Calculated properties

the Ga2S3 analogue of monolayer α-In2Se3 (at +4% biaxial strain, uniform polarization reversal at fixed lattice, starting with the fourfold metal below and sixfold above, s is the path length over all atoms) was studied in r2SCAN+rVV10 (remark: not checked against measurements), where its height of the middle anion above the metals' mean at s = 0.31 Å equals 0.33 Å, its height of the middle anion above the metals' mean at s = 0.62 Å equals 0.30 Å, its height of the middle anion above the metals' mean at s = 0.95 Å equals 0.24 Å, its height of the middle anion above the metals' mean at s = 1.28 Å equals 0.18 Å, its height of the middle anion above the metals' mean at s = 1.59 Å equals 0.12 Å and its height of the middle anion above the metals' mean at s = 1.96 Å equals 0.05 Å.